With DFT (PBEsol), we obtain for ZrAl2PbO6 (space group Imm2) (ε_biax = -3% in the (010) plane) a lattice parameter along the a axis of 5.210 angstrom, a b lattice parameter of 7.692 angstrom, a unit-cell parameter c of 5.106 angstrom, a calculated density of 7.276 g/cm3, a nearest-neighbor distance averaged over all atoms of 1.945 angstrom and a minimum distance from Pb to its nearest neighbors of 2.300 angstrom.
With SevenNet-0 (machine-learned potential), we obtain for Zr4HfC2O3 (space group R-3m) an E_form of -1.86 eV per atom.
With r²SCAN+rVV10, we obtain for HfSeS (space group P-3m1) (ε_biax = -1.5% in the (0001) plane) an electron band mass of 0.48 m₀.
With DFT (PBE), we obtain for L10 CuNi an elastic modulus C33 of 213.9 GPa, an elastic modulus C44 of 97.58 GPa, an orientationally averaged unscreened plasma frequency of 5.668 eV, a bare in-plane plasma frequency ω_p,ab of 5.919 eV, an intraband plasma frequency ω_p (E ∥ c) of 5.129 eV and a (ρλ)_avg over directions of 6.812 10⁻¹⁶ Ω m².
With DFT-LDA, we obtain for In3Al3N4P2 (space group P3m1) a V/N of 15.7 Å3/atom.
Calculations on Ru2Co (space group P-3m1) (constrained to the CoAl2 lattice) with r2SCAN meta-GGA yield a near-Fermi-level density of states (DOS, window half-width ≈ 0.2 eV) of 1.122 states/eV per atom, an average Fermi velocity of 4.379 10⁵ m/s, a spin polarization near the Fermi level of -18.73 % and a maximum atom-resolved spin moment of 1.989 μ_B.
Calculations on MnZnSb2O7 (space group C2) (+1.6% uniaxial strain along [010]) with DFT-LDA yield a net spin moment of 0.45 μB/atom.
Calculations on V6Zn2CSe (space group P4/mmm) with DFT (PBEsol) yield a near-Fermi-level density of states (DOS, window half-width ≈ 0.2 eV) of 1.230 states/eV per atom, a spin polarization near the Fermi level of 12.40 % and a maximum atom-resolved spin moment of 0.541 μ_B.
Calculations on a 2D sheet of GeBi2Te4 with SCAN (remark: doubtful) yield an electron affinity (EA) of 4.33 eV.
With DFT (PBEsol), we obtain for Cs3Rb2Br2I3 (space group I4/mmm) (+0.8% uniaxial strain along [001]) a directionally averaged hole effective mass (harmonic mean) of 1.087 m₀, a strain energy of 0.211 meV/atom and a uniaxial tensile stress (negative in compression) of 0.193 GPa.
Calculations on Co2Ni2Cu4Al7 (space group P3m1) with EAM (force field) yield a frequency of the lowest Γ-point optical mode (negative values denote imaginary frequencies) of 43.04 cm-1.
Calculations on Mo2ZrN3 (space group P6322) (ε_biax = -2.4% in the (11-20) plane) with DFT-LDA yield a calculated energy band gap of 0.00 eV.
With MACE-MPA-0 (machine-learned potential), we obtain for ScBiFe2O6 (space group C2/m) a G_Hill of 51.48 GPa, a VRH Young's modulus of 137.5 GPa, a Poisson's ratio ν_H in the Hill approximation of 0.336, a longitudinal wave speed c_L in a polycrystal of 5.733 km/s, an isotropic aggregate V_S of 2.850 km/s and a θ_D from elastic constants of 414.8 K.
With DFT (PBEsol), we obtain for GaInScN3 (space group P3m1) a bulk modulus B_0 of 203 GPa.
With DFT-LDA, we obtain for Zr2N2S (space group P63/mmc) a low-frequency dielectric constant of 21.8.
Calculations on Ge5SiN8 (space group Pm) (+2.4% shear strain between [010] and [001]) with WC yield a calculated energy band gap of 2.24 eV.